{"formula": "inverse spinel NFO", "sg": "Imma", "case": "(110) facet", "xc": "r2SCAN+U", "remark": "may be polar", "surface energy [J/m²]": 1.6}